Calculations on Zn on Al's site next to a vacancy of O in α-Al2O3 (space group R-3c) (in its lowest form at each charge) with HSE06 (remark: not checked against measurements) yield a transition level ε(1-/0) measured from the VBM of 3.97 eV, a dε(0/-1)/dP, referenced to the VBM of -3 meV/GPa and a pressure coefficient of the depth of the (0/-1) charge transition level below the conduction band edge of 54 meV/GPa.
With LAK on r2SCAN geometries, we obtain for an In atom (bonded to 5 O; 2.63 Å from the defect) at two interstitial H from a split H2 (charge 0; as one H on metal and a hydroxyl; the metals nearest to either H are In at 1.8 Å, Zn at 2.3 Å, In at 2.6 Å, In at 2.8 Å and In at 3.2 Å) in non-crystalline In-Zn oxide of metal composition In:Zn = 5:1 (remark: such values missed their lab check, which had only other elements; a learned potential made the glass) a ¹¹⁵In quadrupolar coupling constant C_Q of 210 MHz.
With LAK on r2SCAN geometries, we obtain for an O atom (bonded to 4 Zn; 3.25 Å from the defect) at an O vacancy holding one H (charge -1; as H on metal; the missing O was bonded to 4 Zn; nearest metals Zn at 1.6 Å, Zn at 1.8 Å, Zn at 2.1 Å, Zn at 2.3 Å and Zn at 3.1 Å) in non-crystalline Ga-Zn oxide of metal composition Ga:Zn = 1:5 (remark: such values missed their lab check; a learned potential made the glass; it may ionize in a larger cell; metals trap two of the electrons, and in HSE06 such forms are almost never as stable as charge +1) an electric quadrupole coupling constant C_Q of the O-17 nucleus of 2.24 MHz.
With rev-vdW-DF2 on r2SCAN+rVV10 geometries, we obtain for the reaction Ge-O + HBr → Ge-Br + H-O of one molecule with one Ge-O bond in a-GeO2 (single typical site: bond length 1.75 Å, Ge under attack with 4 O neighbors, departing O with 2 Ge neighbors and a bond angle of 135°) (remark: the same calculation in r2SCAN+rVV10 missed its lab check on reaction energies; a learned potential made the glass; the attacked bond doesn't fully break) a ΔE_rxn (vs. free molecule + empty glass, negative = favourable) of 0.26 eV.
With rev-vdW-DF2 on r2SCAN+rVV10 geometries, we obtain for the reaction Si-H + H2 → Si-H + H2 of one molecule with one Si-H bond in silicon-rich a-SiN:H ([H] = 13 at.%, cell composition Si52N56H16) (min. found across such bonds) (remark: barely checked against measurements; the glass is a bond-switching model; probably about 0.2 eV too low, to judge by coupled cluster on molecules) a reaction barrier measured from the free molecule and the empty glass of 1.83 eV.
With rev-vdW-DF2, we obtain for Sc substituting for one Ta atom at a depth of 1.3 Å in Al-terminated Al3Ta(110) a Sc height above the topmost atoms of the clean surface of -1.08 Å, an off-site displacement of Sc of 0.18 Å, a shortest Sc–Al distance of 2.73 Å, an AIM atomic charge q_Sc of 1.11 e and a maximum displacement of the host atoms of 0.11 Å.
With r2SCAN, we obtain for a Si vacancy near the interface of pseudomorphic Si0.75Ge0.25 on Si(001) (3.4 Å into the Si0.75Ge0.25 from interface 1) (remark: one site in one model; shallow levels aren't counted; a nearby site is lower; a lower state of another sort isn't counted) a thermodynamically stable charge state for E_F at the Si0.75Ge0.25 valence band maximum of 0.00 e and a favored charge state under n-type-limit conditions, E_F = E_C of Si0.75Ge0.25 of -2 e.
Calculations on Al–O bond rupture upon H2PO4⁻ attack on the Al-silicate model compound Al(OH)2(H2O)-OSi(OH)3 in aqueous media (alternative path (not the lowest found) with the incoming ligand adding to the metal first, 3 extra explicit waters, 1 M etchant) with ωB97M-V/C-PCM//B3LYP-D4 (remark: this method missed its lab check; the metal has fewer neighbors than in many solids, so may react far more easily than its film; the metal may hold too few waters; ωB97M-V's barriers on metals are below measured ones; forms with a further bridge, which can be much lower, were left out) yield a Gibbs free energy of activation ΔG‡ at 25 °C for the greatest climb from the reactants or any previously reached minimum of 56.0 kJ mol⁻¹.
With HSE06, we obtain for the Zn(Ga)–Zn(Ga) complex in wurtzite GaN (space group No. 186) (lowest-energy configuration for each charge state) (remark: not checked against measurements) a minimum principal component of the elastic dipole tensor, charge state -1, Fermi level at the valence band maximum (positive for expansion) of -0.3 eV, an intermediate principal double-force moment of the defect (elastic dipole, positive = expansive), charge -1, Fermi level at the top of the valence band of 5.9 eV and a largest eigenvalue of the defect force-dipole tensor at charge -1, with the Fermi level at the valence band edge (positive when the defect expands the lattice) of 8.5 eV.
Calculations on Zn-for-S substitution in a freestanding 2H-phase MoS2 monolayer with rev-vdW-DF2 yield a thermodynamically stable charge state with the Fermi level at mid-gap of 0.00 e.
With harmonic transition-state theory on optB88-vdW//rev-vdW-DF2, we obtain for the elementary step MoF6* → MoF5* + F* on Si-terminated MoSi2(112) (tetragonal phase) at an initial F* coverage of 7.3 nm⁻² (1.24 nm² surface supercell) (remark: the same calculation in rev-vdW-DF2 missed its lab check on clean surfaces' barriers; the surface itself rearranges; the layer rearranges into a higher form than its reference, and a lower one may exist; may include a further rebuilding of the surface; the saddle is mainly another motion than the bond's breaking; may be too fast, as any rise to the separated fragments isn't counted) a log10(k_1/s⁻¹), forward step, T = 200 °C of 8.3, a log10(k_1/s⁻¹), forward step, T = 300 °C of 9.0 and a log10(k_1/s⁻¹), forward step, T = 400 °C of 9.6.
Calculations on the etch step (*O)SiF3 + HCl(g) → *OH + SiClF3(g) (HCl breaking the last Si-O back bond; once the site has reacted with 2 HF) on amorphous SiO2 surface with 1.4 free OH/nm² (initial d(Si-F) = 1.56, 1.57, 1.58 Å and d(Si-O) = 1.59 Å at the reacting Si, 1.59 Å bond broken, cell area 1.45 nm²) with transition-state theory on HSE06-D3(BJ)//r2SCAN+rVV10 (remark: r2SCAN+rVV10 missed its lab check on barriers; one patch of a glass that a learned potential made; one site of one small amorphous model; the surface is metastable, as it has a lower form) yield a log base 10 of the number of barrier crossings per second per open site from the gas at 25 °C and 1 Torr of -15.9, a log base 10 of the number of barrier crossings per second per open site from the gas at 250 °C and 1 Torr of -8.3, a log base 10 of the number of barrier crossings per second per open site from the gas at 600 °C and 1 Torr of -4.1, a common logarithm of the rate coefficient in s⁻¹ for crossing the barrier from the adsorbed state at 25 °C of -10.0 and a common logarithm of the rate coefficient in s⁻¹ for crossing the barrier from the adsorbed state at 250 °C of -1.0.
With DD-r2SCAN + one-dimensional multiphonon theory with HSE06 coupling, we obtain for the Si(Hf)–Nb(Hf) complex in monoclinic HfO2 (space group No. 14) (total magnetization (μB): 2 for q = -1, 1 for q = -2, metastable minimum for q = -2) (remark: from an extrapolated curve; such values missed their lab check badly, and real capture can be far faster) a σ_n (direct multiphonon, 300 K, q = -1) of 2.9e-16 cm².
Calculations on a substrate-free SnO2 film (tetragonal rutile, P42/mnm) with (110) orientation and 6 layers of cations (2×1 cell, bare, 1 Zn on Sn sites and 1 O vacancy per 43 Å² cell, dopants in the outermost cation layer) with r2SCAN+rVV10 (remark: not checked against measurements) yield an average change in bond vectors upon doping, cation layer 1 counted from the surface near the dopants of 0.38 Å, an average change in bond vectors upon doping, cation layer 2 counted from the surface near the dopants of 0.08 Å, an average change in bond vectors upon doping, cation layer 3 counted from the surface near the dopants of 0.03 Å, an average change in bond vectors upon doping, cation layer 4 counted from the surface near the dopants of 0.02 Å, an average change in bond vectors upon doping, cation layer 5 counted from the surface near the dopants of 0.01 Å and an average change in bond vectors upon doping, cation layer 6 counted from the surface near the dopants of 0.01 Å.
Calculations on a regular Si-Si bond with added NH near the interface of SiO2 on Si(001) (a-SiO2 side of interface 2, d = 0.2 Å) with HSE06 (remark: one site in one model; shallow levels aren't counted; a lower structure may be missing) yield a charge state stable for all Fermi levels in the Si band gap of 0.00 e.
With r2SCAN, we obtain for layered hexagonal (held flat) Al0.75Sc0.25N with Zn on 4.17% of the cation sites and Si on 4.17% of the cation sites (stress-free, one quasi-random Al32Sc12Si2Zn2N48 cell) (remark: not checked against measurements) an energy referenced to the wurtzite polymorph of 140.2 meV per formula unit.